Calculated properties

the gas-phase reaction SiF(NMe2)3 → Si(NMe2)3 + F was studied in CCSD(T)//PBE0-D3(BJ), where its bond dissociation enthalpy at 298 K equals 681.4 kJ/mol. the gas-phase reaction WOF4(OMe2) → WOF4 + Me2O was studied in CCSD(T)//PBE0-D3(BJ), where its bond dissociation enthalpy at 298 K equals 94.0 kJ/mol. the gas-phase reaction BCl → B + Cl was studied in PBE0-D3(BJ) (remark: not checked against measurements), where its bond dissociation enthalpy at 298 K equals 510.9 kJ/mol and its reaction entropy at 298 K and 1 bar equals 105 J/(mol K). Within r2SCAN-D4//PBE0-D3(BJ), the gas-phase reaction HfCl3(NHtBu) → HfCl3 + NHtBu (remark: not checked against measurements) is found to have a bond dissociation enthalpy at 298 K of 413.4 kJ/mol. the gas-phase reaction Cr(PF3)6 → Cr(PF3)5 + PF3 was studied in r2SCAN-D4//PBE0-D3(BJ) (remark: this method missed its lab check), where its bond dissociation enthalpy at 298 K equals 206.8 kJ/mol. Within PBE0-D3(BJ), the gas-phase reaction InMe2(acac) → InMe2 + acac (acac: acetylacetonato) (remark: not checked against measurements) is found to have a bond dissociation enthalpy at 298 K of 386.6 kJ/mol and a reaction entropy at 298 K and 1 bar of 203 J/(mol K). Within PBE0-D3(BJ), the gas-phase reaction HfCp(NMe2)3 → Hf(NMe2)3 + Cp (remark: not checked against measurements) is found to have a bond dissociation enthalpy at 298 K of 406.7 kJ/mol and a reaction entropy at 298 K and 1 bar of 210 J/(mol K). the gas-phase reaction LaCp2(OH) → LaCp2 + OH was studied in ωB97M(2)//PBE0-D3(BJ) (remark: not checked against measurements), where its bond dissociation enthalpy at 298 K equals 517.7 kJ/mol. Within ωB97M(2)//PBE0-D3(BJ), the gas-phase reaction SeMeCl → SeMe + Cl is found to have a bond dissociation enthalpy at 298 K of 257.8 kJ/mol. Within ωB97M-V//PBE0-D3(BJ), the gas-phase reaction WCl5(NH2Me) → WCl5 + MeNH2 (remark: this method missed its lab check; spin-orbit coupling is treated only roughly) is found to have a bond dissociation enthalpy at 298 K of 131.5 kJ/mol, a Gibbs energy of reaction at 298 K and 1 bar of 83 kJ/mol, a Gibbs energy of reaction at 500 K and 1 bar of 50 kJ/mol and a Gibbs energy of reaction at 700 K and 1 bar of 18 kJ/mol. Within ωB97M-V//PBE0-D3(BJ), the gas-phase reaction Zn(NMe2) → Zn + NMe2 (remark: not checked against measurements) is found to have a bond dissociation enthalpy at 298 K of 36.3 kJ/mol, a Gibbs energy of reaction at 298 K and 1 bar of 2 kJ/mol, a Gibbs energy of reaction at 500 K and 1 bar of -20 kJ/mol and a Gibbs energy of reaction at 700 K and 1 bar of -42 kJ/mol. Within CCSD(T)//PBE0-D3(BJ), the gas-phase reaction TiCp2I2 → TiCp2I + I is found to have a bond dissociation enthalpy at 298 K of 197.4 kJ/mol. Within CCSD(T)//PBE0-D3(BJ), the gas-phase reaction IrCp(CO)(OH2) → IrCp(CO) + H2O (remark: not checked against measurements; a ground state's spin is unsure) is found to have a bond dissociation enthalpy at 298 K of 85.8 kJ/mol. the gas-phase reaction TaF4Cl → TaF4 + Cl was studied in CCSD(T)//PBE0-D3(BJ), where its bond dissociation enthalpy at 298 K equals 411.9 kJ/mol. Within PBE0-D3(BJ), the gas-phase reaction P(nPr)3 → P(nPr)2 + nPr is found to have a bond dissociation enthalpy at 298 K of 286.5 kJ/mol and a reaction entropy at 298 K and 1 bar of 208 J/(mol K). the gas-phase reaction ScCp2(SH) → ScCp2 + SH was studied in ωB97M(2)//PBE0-D3(BJ) (remark: not checked against measurements), where its bond dissociation enthalpy at 298 K equals 387.8 kJ/mol. the gas-phase reaction ReCp(CO)2(CNMe) → ReCp(CO)2 + CNMe (CNMe: methyl isocyanide) was studied in ωB97M-V//PBE0-D3(BJ) (remark: not checked against measurements), where its bond dissociation enthalpy at 298 K equals 272.7 kJ/mol, its Gibbs energy of reaction at 298 K and 1 bar equals 231 kJ/mol, its Gibbs energy of reaction at 500 K and 1 bar equals 200 kJ/mol and its Gibbs energy of reaction at 700 K and 1 bar equals 168 kJ/mol. Within CCSD(T)//PBE0-D3(BJ), the gas-phase reaction Ti(NMe2)4(NCMe) → Ti(NMe2)4 + MeCN (NCMe: acetonitrile) (remark: not checked against measurements; a ligand is only loosely held) is found to have a bond dissociation enthalpy at 298 K of 20.6 kJ/mol. Within ωB97M(2)//PBE0-D3(BJ), the gas-phase reaction GeEtCl3 → GeEtCl2 + Cl is found to have a bond dissociation enthalpy at 298 K of 395.9 kJ/mol. the gas-phase reaction Sn(OiPr)2 → Sn(OiPr) + OiPr was studied in PBE0-D3(BJ) (remark: not checked against measurements), where its bond dissociation enthalpy at 298 K equals 332.9 kJ/mol and its reaction entropy at 298 K and 1 bar equals 181 J/(mol K). the gas-phase reaction GaH(NMe2)2 → Ga(NMe2)2 + H was studied in PBE0-D3(BJ) (remark: not checked against measurements), where its bond dissociation enthalpy at 298 K equals 330.1 kJ/mol and its reaction entropy at 298 K and 1 bar equals 120 J/(mol K). Within ωB97M-V//PBE0-D3(BJ), the gas-phase reaction SeH(NiPr2) → SeH + NiPr2 (remark: not checked against measurements) is found to have a bond dissociation enthalpy at 298 K of 187.7 kJ/mol, a Gibbs energy of reaction at 298 K and 1 bar of 138 kJ/mol, a Gibbs energy of reaction at 500 K and 1 bar of 105 kJ/mol and a Gibbs energy of reaction at 700 K and 1 bar of 71 kJ/mol. the gas-phase reaction SnH2(OH2) → SnH2 + H2O was studied in CCSD(T)//PBE0-D3(BJ) (remark: not checked against measurements), where its bond dissociation enthalpy at 298 K equals 45.0 kJ/mol. the gas-phase reaction SnH2I2 → SnH2I + I was studied in PBE0-D3(BJ), where its bond dissociation enthalpy at 298 K equals 256.6 kJ/mol and its reaction entropy at 298 K and 1 bar equals 137 J/(mol K). the gas-phase reaction InCl2(OMe) → InCl2 + OMe was studied in ωB97M-V//PBE0-D3(BJ) (remark: not checked against measurements), where its bond dissociation enthalpy at 298 K equals 276.7 kJ/mol, its Gibbs energy of reaction at 298 K and 1 bar equals 230 kJ/mol, its Gibbs energy of reaction at 500 K and 1 bar equals 196 kJ/mol and its Gibbs energy of reaction at 700 K and 1 bar equals 162 kJ/mol. the gas-phase reaction InMe3(CO) → InMe3 + CO was studied in CCSD(T)//PBE0-D3(BJ), where its bond dissociation enthalpy at 298 K equals 16.1 kJ/mol. Within PBE0-D3(BJ), the gas-phase reaction AlMe2(NEt2) → AlMe(NEt2) + Me (remark: not checked against measurements) is found to have a bond dissociation enthalpy at 298 K of 335.4 kJ/mol and a reaction entropy at 298 K and 1 bar of 158 J/(mol K). Within ωB97M-V//PBE0-D3(BJ), the gas-phase reaction AlBr3(CO) → AlBr3 + CO (remark: this method missed its lab check) is found to have a bond dissociation enthalpy at 298 K of 41.7 kJ/mol, a Gibbs energy of reaction at 298 K and 1 bar of 1 kJ/mol, a Gibbs energy of reaction at 500 K and 1 bar of -29 kJ/mol and a Gibbs energy of reaction at 700 K and 1 bar of -58 kJ/mol. Within PBE0-D3(BJ), the gas-phase reaction SnMe3(OSiMe3) → SnMe3 + OSiMe3 (remark: not checked against measurements) is found to have a bond dissociation enthalpy at 298 K of 405.3 kJ/mol and a reaction entropy at 298 K and 1 bar of 178 J/(mol K). Within CCSD(T)//PBE0-D3(BJ), the gas-phase reaction Cd(NH2)2 → Cd(NH2) + NH2 (remark: not checked against measurements) is found to have a bond dissociation enthalpy at 298 K of 289.7 kJ/mol. the gas-phase reaction PH2(vinyl) → PH2 + vinyl was studied in ωB97M-V//PBE0-D3(BJ) (remark: not checked against measurements), where its bond dissociation enthalpy at 298 K equals 343.0 kJ/mol, its Gibbs energy of reaction at 298 K and 1 bar equals 294 kJ/mol, its Gibbs energy of reaction at 500 K and 1 bar equals 260 kJ/mol and its Gibbs energy of reaction at 700 K and 1 bar equals 226 kJ/mol. the gas-phase reaction GeMe3(NMe2) → GeMe3 + NMe2 was studied in ωB97M-V//PBE0-D3(BJ) (remark: not checked against measurements), where its bond dissociation enthalpy at 298 K equals 314.9 kJ/mol, its Gibbs energy of reaction at 298 K and 1 bar equals 259 kJ/mol, its Gibbs energy of reaction at 500 K and 1 bar equals 221 kJ/mol and its Gibbs energy of reaction at 700 K and 1 bar equals 183 kJ/mol.